Calculated properties

formula, system, functional, remark, barrier to hop into a neighbouring Zr vacancy [eV], activation energy of the vacancy hop relative to Zr's own (barrier difference less binding) [eV]
Zr-site Mo in amorphous ZrB2, mean value over the sites sampled, r2SCAN, not checked against measurements; a learned potential made the glass; the electronic state varies in some hops; sites were chosen for an easy hop of the host's atom, 2.18, 0.88